| Crystal | Case | Functional | Remark | Result |
|---|---|---|---|---|
| pristine (0001) facet of α-phase Al2O3 | C atom (bonded to H and 2 C, and to Al of the surface; one of 2 alike) of intact adsorbed MgCp2, coverage 0.73 per nm² | r²SCAN ΔSCF on r²SCAN+rVV10 geometries | its lab check passed, but had no case like this; partly dissociated, with a bond stretched by over 18% | binding energy Eb of the carbon 1s level with respect to the vacuum level of the surface without adsorbates (calibrated to one measured line) 289.01 eV |
| gaseous iodomethane (CH3I) | C atom (bonded to 3 H and I), isolated molecule | HSE06 ΔSCF on r²SCAN+rVV10 geometries | - | C 1s XPS binding energy on the vacuum scale with single-line experimental calibration 291.65 eV; XPS chemical shift of C 1s vs. C bonded to 4 H in CH4(g) 0.81 eV |
| (111)-oriented CoSi2 with a bare surface ending in the atomic planes Si, Co, Si | C atom (bonded to 2 O and C) of intact adsorbed EtCOOH, coverage 0.91 per nm² | RPBE ΔSCF on r²SCAN+rVV10 geometries | its lab check passed, but had no case like this; at best metastable, as a reacted form is lower | C 1s XPS peak position on a Fermi-referenced binding-energy scale calibrated with one measured line 287.41 eV |
| Ru(0001) (clean surface) | C atom (in C2H5; bonded to 2 H and C, and to 3 Ru of the surface; one of 2 alike) of the adsorbed product of the step ZnEt* → Zn* + Et* (earlier: ZnEt2 dissociates at its bond to Et), coverage 0.99 per nm² | PBEsol ΔSCF on r²SCAN+rVV10 geometries | its lab check passed, but had no case like this; the product may have lower forms | C 1s XPS peak position on a Fermi-referenced binding-energy scale calibrated with one measured line 284.58 eV |
| Rh(111) (clean surface) | C atom (bonded to O and S) of intact adsorbed COS, coverage 1.01 per nm² | r²SCAN ΔSCF on r²SCAN+rVV10 geometries | its lab check passed, but had no case like this; at best metastable, as a reacted form is lower | C 1s XPS peak position on a Fermi-referenced binding-energy scale calibrated with one measured line 286.70 eV |
| gaseous trifluoroacetylacetone (enol) (Htfac) | C atom (bonded to 3 H and C), isolated molecule | PBEsol ΔSCF on r²SCAN+rVV10 geometries | - | C 1s XPS binding energy on the vacuum scale with single-line experimental calibration 291.69 eV; XPS chemical shift of C 1s vs. C bonded to 4 H in CH4(g) 0.85 eV |
| bare a-InGaZnO4 | C atom (bonded to 3 H and N; C-N 1.47 Å) of intact adsorbed (3-dimethylaminopropyl)dimethylindium, coverage 0.86 per nm² | r²SCAN ΔSCF on r²SCAN+rVV10 geometries | its lab check passed, but had no case like this; one small patch, and a learned potential made the glass; partly dissociated, with a bond stretched by over 18%; at best metastable, as a reacted form is lower | binding energy Eb of the carbon 1s level with respect to the vacuum level of the surface without adsorbates (calibrated to one measured line) 292.88 eV |
| gaseous methoxo(methyl)bis(methylcyclopentadienyl)hafnium (Hf(MeCp)2Me(OMe)) | C atom (bonded to 3 H and O), isolated molecule | RPBE ΔSCF on r²SCAN+rVV10 geometries | its lab check passed, but lacked some of these elements | C 1s XPS binding energy on the vacuum scale with single-line experimental calibration 291.62 eV; XPS chemical shift of C 1s vs. C bonded to 4 H in CH4(g) 0.78 eV |